Computed values

[r2SCAN] Sc2RuGa (Fm-3m), (110) surface (remark: on (110), C next to Sc, H to Ru and Sc): E_a(CH4(g) dissociative adsorption, r2SCAN) = 0.35 eV, CH4 dissociation barrier relative to the adsorbed molecule at the r2SCAN level = 0.50 eV, transition-state (TS) energy for CH4 splitting at the r2SCAN level = 0.35 eV
[HSE06] GdCuGe24Si32P5H (#1): computed bandgap = 0.66 eV
[r2SCAN] Ba3LaBC25F5 (#143): ρ_calc = 3.87 g cm⁻³, E_hull (compound itself excluded from the hull) = 35 meV per atom, atomisation energy per atom = 6.96 eV/atom, DOS(E_F) = 0.19 per eV per atom
[r2SCAN] Cu3Ti3O8 (R-3m): ρ_calc = 4.48 g cm⁻³, E_hull (compound itself excluded from the hull) = 152 meV per atom, atomisation energy per atom = 5.67 eV/atom, DOS(E_F) = 0.18 per eV per atom
[r2SCAN+rVV10] NaTaN2 (Pmmn): K_0 = 152 GPa
[r2SCANh] Hf16Ti6IrNbO48 (Cmmm): total magnetic moment per atom = 0.00 μB/atom
[G0W0 with spin-orbit coupling] TaMoTeF15 (#147): computed bandgap = 6.66 eV
[r2SCAN+U] Y4V3SiO16 (#115): formation energy = -3.19 eV/atom
[r2SCAN] yttrium technetium oxide Y3TcO7 (#20): formation energy = -3.20 eV/atom
[r2SCAN+rVV10] Zr3Ti3W4Se17S3 (#143), (0001) face: surface energy = 0.15 J/m²
[r2SCAN+rVV10] BaGa2Si2Se8 (#89): K_0 = 22 GPa
[r2SCAN] calcium monoselenide (#194): atomic volume = 26.5 Å^3/atom
[r2SCAN] Sr3Sc2O5Cl2 (I4/mmm): K_0 = 81 GPa
[the study of a defect (r2SCAN, against HSE06's band edges)] cubic scandium sesquioxide, interstitial F atom: defect formation energy (DFE) with E_F at the center of the band gap, under defect-favoring growth conditions = 0.47 eV, fluorine interstitial defect formation energy relative to the pure element, with the Fermi level at midgap = -2.67 eV
[r2SCAN] SiB2O5 (#33): total magnetic moment per atom = 0.00 μB/atom
[HSEsol] RbKNaTlF6 (#2): atomic volume = 17.5 Å^3/atom